Computed values

We ran rVV10 on a two-dimensional crystal of Te2Se in P6_3mc (4 layers thick) (remark: doubtful) and found that its vacuum work function is 5.87 eV. We ran r²SCAN on the Fe-Ga compound Fe6Ga in C2/m and found that its cell volume per atom is 11.9 Å³/atom. When Ti_In in beta-W-type Nb3In (1 of 8 replaced) is calculated with HISS, the DOS within ~0.4 eV of EF is 0.883 states/eV per atom. We ran rSCAN on lithium silver chloride (LiAg3Cl4) in I-42m (remark: doubtful: it includes the strain energy of another functional's geometry) and found that its ΔEf is -0.94 eV per atom. When a (010) film of Mn2GeO4 (about 14 Å thick, with Zn for the outermost Mn) is calculated with PBEsol+DMFT, the highest long-lived on-site d-electron moment in the paramagnetic (PM) phase is 4.832 Bohr magnetons and the highest instantaneous on-site magnetic moment of the d electrons is 4.849 Bohr magnetons. We ran HSE on the Sr-Ag-In compound Sr3Ag9In2 in C2/m and found that its DOS within ~0.4 eV of EF is 0.369 states/eV per atom. When neutral Al_Co in Co-Al compound CoAl3 in P6_3/mmc (calculated in a cell of 32 atoms) is calculated with HSEsol, the DOS within ~0.4 eV of EF is 0.244 states/eV per atom. When P_O (next to 1 Te) in γ-TeO2 (12.5% P-doped) is calculated with AM05, the total spin moment per cell is 1 Bohr magnetons and the largest on-site spin moment is 0.218 Bohr magnetons. When the (010) surface of sodium silver fluoride (NaAgF2) in R-3m (9.8 Å slab) is calculated with GGA-PBEsol, the electron affinity is 3.50 eV. When K2Ag2GeSe4 in Fddd is calculated with MACE-MPA-0 (machine-learned potential), the ΔEf is -0.65 eV per atom. When the (110) surface of Mg-Y-Sc compound MgY5Sc4 in P4/mmm (4.9 Å slab) is calculated with HISS, the computed band gap is 0.00 eV. We ran BEEF-vdW on plutonium bismuth antimonide (Pu4Bi3Sb) in Pm-3m and found that its magnetic moment is 2.55 μB/atom. We ran WC on Ti_Lu in zircon-type LuVO4 (1 of 6 replaced) and found that its total spin moment per cell is 1 Bohr magnetons and its largest on-site spin moment is 0.729 Bohr magnetons. We ran DFT-LDA on the (100) surface of cobalt niobium germanide (CoNbGe2) in P4/nmm (7.4 Å slab) and found that its vacuum work function is 4.72 eV. We ran r²SCAN on rubidium incorporated on the potassium sublattice in perovskite potassium vanadium trifluoride (1 in 8) (remark: not the ground state) and found that its total spin moment per cell is 24 Bohr magnetons and its largest on-site spin moment is 2.416 Bohr magnetons. We ran vdW-DF3-opt2 on tungsten rhenium sulfide (WReS4) in Pmmn and found that its cell volume per atom is 17.6 Å³/atom.